First-principles data

- bare Mo(110) slab, reaction SiMe3Cl → C3H8ClSi* + H* (by C-H scission; SiMe3Cl = chlorotrimethylsilane), 1.12 nm² cell: r2SCAN+rVV10 Bader charge on the reacting Mo atom in the transition state 0.22 e, Bader charge on the reacting C atom in the transition state -1.04 e, Bader charge on the reacting H atom in the transition state -0.15 e